Mo at the Σ11 (113)[1-10] symmetric tilt grain boundary in fcc Cu, solute in place of Cu, solute density per area 4.72 nm⁻² by r²SCAN (remark: the functionals differ on the solute's moment) -> magnetic moment of the Mo solute 0.52 μB